DFT results

YGaAl$_6$N$_8$ (space group No. 111), neutral vacancy on the nitrogen sublattice ($\mathrm{V_{N}}$) (next to 3 Al and 1 Y), 32-site supercell | r2SCAN+D3(BJ) | theoretical occupied-unoccupied gap: 0.000 eV
Ba$_2$Y$_4$Se$_5$S (space group No. 12) | r2SCAN meta-GGA | density of states N(E) averaged over approximately E$_F$ ± 0.4 eV: 0.371 states/eV per atom | E$_{mix}$ (ref. BaY$_2$S$_3$ and BaY$_2$Se$_3$, both P$\bar{3}$m1): -4.630 meV/atom
YbRu$_2$Ge$_2$ (space group No. 139) | HSE06 hybrid DFT | density of states N(E) averaged over approximately E$_F$ ± 0.2 eV: 0.299 states/eV per atom
SrMgAg5 (space group I-4m2) | r2SCAN+SOC | theoretical energy band gap: 0.00 eV
Sc$_8$P$_3$S$_4$O (space group No. 166) | rev-vdW-DF2 | density of states N(E) averaged over approximately E$_F$ ± 0.4 eV: 0.408 states/eV per atom
(110)-oriented MgHf$_3$N surface (space group No. 63), slab thickness = 9.4 Å | HSE06 hybrid DFT | theoretical energy band gap: 0.00 eV
Ba$_3$HfZr$_2$P$_6$ (space group No. 12) | vdW-DF3-opt1 | formation energy per atom: -1.22 eV/atom
rock-salt ScN (space group Fm-3m) | optB88-vdW | density of states N(E) averaged over approximately E$_F$ ± 0.4 eV: 0.033 states/eV per atom
Hf$_2$Pd$_9$Sn (space group No. 123), neutral antisite palladium on the hafnium sublattice ($\mathrm{Pd_{Hf}}$), 24-atom supercell, referenced to the pure elements | r2SCAN+SOC (remark: doubtful: it includes the strain energy of another functional's geometry) | formation energy: 3.51 eV
Rb2Zn3O4 (space group C2/c) | r2SCAN meta-GGA | a-axis lattice constant: 15.22 Å | b-axis length: 6.488 Å | lattice constant c: 5.743 Å
MoPt$_4$Ni$_3$ (space group No. 12), substitutional cobalt on the nickel site ($\mathrm{Co_{Ni}}$) (next to 4 Mo and 8 Pt), 1 out of 12 | r2SCAN meta-GGA | density of states N(E) averaged over approximately E$_F$ ± 0.4 eV: 1.000 states/eV per atom | near-E$_F$ spin polarization: -32.11 % | maximum local spin moment: 1.905 μB
VFe$_2$Pt$_3$ (space group No. 123) | r2SCAN meta-GGA | density of states N(E) averaged over approximately E$_F$ ± 0.2 eV: 0.646 states/eV per atom | near-E$_F$ spin polarization: -13.60 % | maximum local spin moment: 3.262 μB
(100)-oriented NbZnGa surface (space group No. 129), slab thickness = 7.3 Å | DFT (PBEsol) | WF: 4.52 eV
BeZnTeS (space group No. 8) | r2SCAN meta-GGA | speed of sound (shear waves, polycrystal): 2.866 km s⁻¹ | Debye temperature derived from elastic moduli: 344.3 K
CsRb$_3$Br$_4$F$_4$ (space group No. 38) | r2SCAN meta-GGA | average electron effective mass: 1.36 m_0
Sr$_2$LiAgTe$_2$F$_2$ (space group No. 115) | PET-MAD-S 1.6 (machine-learned potential) | E$_{mix}$ (ref. SrLiTeF and SrAgTeF, both P4/nmm): 1.937 meV/atom